Computed values

- LiLuO2 (I41/amd), neutral v(Li) defect, Li-rich: r²SCAN formation energy 3.80 eV